1. Hf5N4 in I4/m, (101) surface, 11.5 Å film: DFT (LDA) (remark: doubtful: it includes the strain energy of another functional's geometry) surface energy 2.65 J/m2
2. Ga4AlSb5 in I-4m2, (100) surface, 4.3 Å film: DFT-PBEsol surface energy 0.49 J/m2
3. BiY2Te in R-3m, #166, (11-20) slab, 6.6 Å film: r2SCAN+D3(BJ)-ATM+SOC (remark: doubtful: it includes the strain energy of another functional's geometry) surface energy 1.02 J/m2
4. ordered ZnSe0.4Te0.6 in Imm2, #44, (100) slab, 6.3 Å film: HSE12+SOC (remark: doubtful: it includes the strain energy of another functional's geometry) surface energy 0.32 J/m2
5. NbZr4N4 in I4/m, #87, (100) slab, 3.5 Å film: HSEsol (remark: doubtful: it includes the strain energy of another functional's geometry) surface energy 2.45 J/m2
6. TaZn8 in I4/mmm, (100) surface, 4.1 Å film: DFT-HSE06 (remark: doubtful: it includes the strain energy of another functional's geometry) surface energy 1.10 J/m2
7. MoUC2 in Pnma, #62, (001) slab, 11.0 Å film: DFT-PBEsol surface energy 3.32 J/m2
8. YWB4 in Pbam, (010) surface, 5.8 Å film: DFT-r2SCAN surface energy 2.67 J/m2